Calculated properties

HfZrS3Se (C2/m), sheet, 1 layer / HSEsol / computed minimum direct band gap 1.636 eV / directional harmonic mean hole mass ⟨1/m_h*⟩⁻¹ 0.236 mₑ